Simulation summary

According to r²SCAN+rVV10, an isolated Re adatom on Ir(100) has an energy change when the adatom swaps with a surface atom of -0.340 eV.
According to DFT (PBEsol), a single Mo adatom on Ti(0001) under 3% of biaxial tension (remark: functionals disagree on its spin) has an energy change when the adatom swaps with a surface atom of -0.904 eV.